Crystal	Symmetry	Case	Functional	Remark	Result
dissociative electron attachment to gas-phase SiF yielding F⁻ and Si	-	-	CCSD(T)//ωB97X-D3(BJ)	not checked against measurements	thermochemical threshold energy at 0 K 2.70 eV
In at the symmetric [12̄10] tilt grain boundary with (101̄1) boundary plane in hcp Ru	-	one segregated atom for every 0.66 nm² of boundary	RPBE	only its sign in r2SCAN was checked against measurements	Rice-Wang change in the work of separation per solute atom (negative if embrittling) (solute at its most stable site on either fracture surface) -2.18 eV
silver	Fm3̄m, no. 225	Hf substituting for Ag at the unstable stacking fault for 1/6[112̄] slip on (111)	r²SCAN	-	Bader charge of Hf (on the site nearest the fault plane) 1.64 e; distance from Hf to its nearest atom (on the site nearest the fault plane) 2.856 Å; Bader charge of Hf (far from the fault) 1.64 e; distance from Hf to its nearest atom (far from the fault) 2.91 Å; relaxation volume (far from the fault) 3.3 Å³
bare MgO(100)	-	top Mg atom (originally bonded to 5 O) carrying 2 Cl and 2 NH3 (the surface has 2 H on its O atoms), 1.41 nm² cell	r2SCAN+rVV10	a state may be metastable	Bader charge of the Mg atom 1.73 e; total Bader charge of the ligands -1.81 e; outward displacement of the Mg atom 2.15 Å; length of the Mg atom's shortest bond to the surface 1.97 Å; number of the Mg atom's remaining bonds to the surface 1
W substituting for one Si atom at a depth of 2.7 Å in Si-terminated IrSi(011)	-	indices refer to a cell with b < a < c	r2SCAN+rVV10 on rescaled rev-vdW-DF2 geometries	the same calculation in rev-vdW-DF2 missed its lab check on pure metals; a whole plane shifted sideways, so it may depend on the slab's size	substitution energy (W taken from solid W, Si returned to solid Si) 2.09 eV
amorphous Si3N4 with 4.3 NH2 and 4.3 NH per nm²	-	reaction [C2H3O2]* + HfCp(NMe2)3 → NMe2* + [C2H3O2]Hf(C5H5)(NMe2)2 (HfCp(NMe2)3 = (cyclopentadienyl)tris(dimethylamido)hafnium) at a full inhibitor layer of acetic acid (bound by AcOH + NH2* → C2H3O2* + NH3; 4.3 per nm²), 1.16 nm² cell	r2SCAN+rVV10	one patch of a glass that a learned potential made; the slab has a lower form	reacting Hf-O distance at the transition state 2.39 Å; reacting N-Si distance at the transition state 1.98 Å; reacting Hf-N distance at the transition state 2.39 Å; reacting O-Si distance at the transition state 2.40 Å
the gas-phase reaction ZrPh(OMe)3 → Zr(OMe)3 + Ph	-	-	a collision-limit estimate on r2SCAN-D4//PBE0-D3(BJ)	not checked against measurements	log10 of an upper bound on the high-pressure rate constant in s⁻¹ (200 °C) -15.1; log10 of an upper bound on the high-pressure rate constant in s⁻¹ (300 °C) -9.1; log10 of an upper bound on the high-pressure rate constant in s⁻¹ (400 °C) -4.8
stepped Si(001)-2x1:H surface, SB steps, no rebonding at the edge	-	reaction SiHCl3(g) + H* → SiHCl2* + HCl(g) (exchange with a surface group; the two bonds swap partners) at a surface Si atom at a step's edge, 4.73 nm² supercell	r2SCAN+rVV10	-	Si-Si distance at the transition state (a bond that the reaction forms) 2.61 Å; Cl-H distance at the transition state (a bond that the reaction forms) 1.79 Å; Si-Cl distance at the transition state (a bond that the reaction breaks) 2.78 Å; Si-H distance at the transition state (a bond that the reaction breaks) 1.78 Å; lower bound on the transition state's imaginary frequency 674 cm-1
aqueous cleavage of the Si-O bond of Si(OH)F2-OH by OH⁻	-	3 additional explicit water molecules, 1 M etchant, associative mechanism	PBE0-D3(BJ)/SMD//B3LYP-D4	this method missed its lab check; the change with temperature is unreliable	log10 of the Eyring rate per bond in s⁻¹ (80 °C, 1 mol/L of etchant) 3.0
vapor-phase conversion of TiI₄ and CH₃ into TiI₃ and CH₃I by an abstraction mechanism	-	-	ωB97X-D3(BJ)	-	reaction entropy at 298 K and 1 bar 29.8 J/(mol K); zero-point contribution to the reaction enthalpy 16.0 kJ/mol
freestanding MoS₂ monolayer with adsorbed SnCl₄	-	molecularly adsorbed at 0.72 per nm²	r2SCAN+rVV10	-	net Bader charge on the adsorbate -0.01 e; vacuum level shift on adsorption -0.01 eV
fluorinated m-HfO₂(1̄11) slab with 18.3 F atoms per nm² of surface	-	surface Hf atom (bonded to 5 F and 4 O; 2.1 Å below the surface's top heavy atom; one of 3 alike)	PBEsol ΔSCF on r2SCAN+rVV10 geometries	its lab check passed, but had no case like this; the surface is metastable, as it has a lower form; its calibration, in a metal, may not carry over; less sure for a transition metal in a compound	core-level Hf 4f7/2 binding energy (from the vacuum level, calibrated to one measured line) 24.58 eV
(101̄0) surface of fluorinated wurtzite-type ZnO, 11.9 F atoms/nm²	-	reaction Zn(en)* + 2 F* → Zn vacancy + ZnF2(en)(g) (en = ethylenediamine) at a top Zn atom (originally bonded to 4 F and 1 O), 1.34 nm² supercell	RPBE//r2SCAN+rVV10	not checked against measurements; the surface is metastable, as it has a lower form	desorption energy of the etch product 0.62 eV
O-precovered Mo(110) (θ = 0.5 ML, threefold hollows, 2×1 structure)	-	reaction aniline → C6H6N* + H* (by C-H scission, with the H going to the surface's O), surface cell area 1.12 nm²	r2SCAN+rVV10	-	length of the new H-O bond in the product 0.97 Å
Hf(OEt)4 adsorbed on dried amorphous SiO2, with strained, exposed Si and 1.4 free OH per nm²	-	molecularly adsorbed at 0.34 per nm²	ωB97M-V//r2SCAN+rVV10	the same calculation in r2SCAN+rVV10 missed its lab check; one small patch, and a learned potential made the glass; counts from the monomer, though the vapour can be largely dimers; the surface is metastable, as it has a lower form; at best metastable, as a reacted form is lower in r2SCAN+rVV10	adsorption energy (negative if bound) -3.42 eV
amorphous In-Ga-Zn oxide (In:Ga:Zn = 1:4:1)	-	O atom (of a hydroxyl; neighbours Ga at 1.86 Å (which has 4 O), In at 2.11 Å (5 O); H at 0.994 Å; 0.99 Å from the defect) at interstitial H (charge -1; as a hydroxyl; nearest metals Ga at 2.4 Å, In at 2.4 Å, Ga at 2.6 Å, Ga at 2.7 Å and Ga at 3.3 Å)	r²SCAN	not checked against measurements; a learned potential made the glass; metals trap two of the electrons, and in HSE06 such forms are almost never as stable as charge +1; includes a lasting rearrangement of the glass; without the cell's charged background, about 0.2 eV higher per unit of positive charge; with the core hole its sign may differ	initial-state O 1s binding-energy shift (relative to its element's mean in the defect-free film) 0.82 eV; initial-state O 1s binding-energy shift (relative to the same atom without the defect) 1.57 eV